Simulation summary

| formula | case | functional | remark | result |
|---|---|---|---|---|
| CHC(ads) → CH(ads) + C(ads) on Rh(100) | - | harmonic transition-state theory on RPBE//rev-vdW-DF2 | - | log10 of the rate constant of the forward reaction in s⁻¹ at 200 °C 0.4; log10 of the rate constant of the forward reaction in s⁻¹ at 300 °C 2.5; log10 of the rate constant of the forward reaction in s⁻¹ at 400 °C 4.1; log10 kb (s⁻¹ per site, unit coverages) at 300 °C -4.2 |
| clean m-HfO2(001) | surface Hf atom (bonded to 4 O, and to F of the adsorbate; 0.6 Å below the adsorbate-free surface's top heavy atom) beside reacted MoF6 (split into F4Mo (on Hf and O) and 2 × F (on Hf)), adsorbate coverage of 0.95 per nm² | r2SCAN ΔSCF on r2SCAN+rVV10 geometries | its lab check passed, but had no case like this; the surface is metastable, as it has a lower form; other products may be lower; less sure for a transition metal in a compound | Hf 4f7/2 binding energy shift relative to the substrate peak 0.10 eV; Hf 4f7/2 CLS in the initial-state approximation, relative to the substrate peak -0.28 eV; Hf 4f7/2 final-state shift vs. the substrate line 0.38 eV |